First-principles data

r2SCAN gives tetragonal Ge2Si [No. 141] ((110)-plane biaxial strain: +1%) a calculated smallest direct gap of 0.691 eV.

rVV10 predicts that HfSn3S3Se5 [P3m1] (+1.5% uniaxial strain along [11-20], other dimensions held) has a calculated smallest direct gap of 0.755 eV.